Simulation summary

Q: What does rev-vdW-DF2 give for RhCl(CO)2 adsorbed on Al/Rh-terminated RhAl(110) precovered with 4.0 C2H5 per nm² (1.01 nm² cell)?
A: The nearest surface Al distance from adsorbate Rh is 2.47 Å, the shortest adsorbate-surface Rh-Rh bond length is 2.80 Å, the nearest surface Rh distance from adsorbate C is 2.01 Å, the nearest surface Rh distance from adsorbate Cl is 2.47 Å, the maximum Rh-C bond length within the adsorbate is 2.01 Å and the maximum C-O bond length within the adsorbate is 1.19 Å.